DFT results

When the (010) Pt5NiGeSi2 surface (space group Amm2, no. 38) (17.3 Å thick film) is calculated with HISS, the density of states within about 0.2 eV of the Fermi energy is 0.140 states/eV per atom. When substitutional Mo on the Zr site (next to 3 Si and 4 Zn) in Zr2ZnSi (space group C2, no. 5) (substitution level 1/14) is calculated with r²SCAN, the ΔE_sub is 1.48 eV. When substitutional N on the C site in Ge5Si2C (space group Cmm2, no. 35) (substitution level 1/4) is calculated with r²SCAN, the ΔE_sub is 0.03 eV. We ran EAM (force field) on Ta6Co7 μ phase and found that its B0 is 170 GPa. We ran r²SCAN on a slab cut parallel to the (100) plane of Ba2OHI (thickness ≈ 12 Å, indices referred to the ordered cell, Pb substituted for the outermost Ba) and found that its ionization potential (IP) is 4.85 eV. When Si substituting for Al (site 2 of 4) in GaAl7P8 (space group P-42m) (1 in 14) is calculated with HSE06 (remark: doubtful: it includes the strain energy of another functional's geometry), the ΔE_sub is 2.13 eV. We ran LDA on PtPdTe2Se2 (space group P21/c, no. 14) (remark: doubtful: it includes the strain energy of another functional's geometry) and found that its heat of formation is -0.19 eV per atom. When a neutral Co-on-Ni antisite (site 5 of 5) in Co3Ni5 (space group Pmm2) (32-atom cell, Co-rich) is calculated with optPBE-vdW (remark: doubtful: it includes the strain energy of another functional's geometry), the formation energy E_f is -0.03 eV. When antiperovskite La3InC is calculated with LAK, the density of states within about 0.4 eV of the Fermi energy is 0.589 states/eV per atom. We ran r²SCAN+rVV10 on V2CrRh5 (space group Amm2, no. 38) (remark: not the ground state) and found that its net magnetic moment μ is 0.32 μ_B/atom. When Ga2Al9InP6Sb6 (space group P1, no. 1) (middle pair) is calculated with HSE06, the theoretical largest spacing between adjacent energy levels near the Fermi level is 1.103 eV and the theoretical energy gap between occupied and unoccupied states is 1.103 eV. When Hf substituting for Al (6-fold site) in delta-Pd2Al3 (space group P-3m1) (1 in 27) is calculated with r²SCAN+SOC, the density of states within about 0.4 eV of the Fermi energy is 0.228 states/eV per atom.